DFT results

bare Cu(111), reaction [C5H7O2]* + HfCp2Cl2 → Cl* + [C5H7O2]Hf(C5H5)2Cl* (HfCp2Cl2 = dichlorobis(cyclopentadienyl)hafnium) at a full inhibitor layer of acetylacetone (enol) (bound by Hacac → C5H7O2* + ½ H2; 2.7 per nm²), 1.48 nm² cell by r²SCAN+rVV10 (remark: an unconfirmed saddle) -> Bader charge of the reacting Cu atom at the transition state 0.07 e, Bader charge of the reacting O atom at the transition state -1.25 e, Bader charge of the reacting Hf atom at the transition state 2.28 e, Bader charge of the reacting Cl atom at the transition state -0.66 e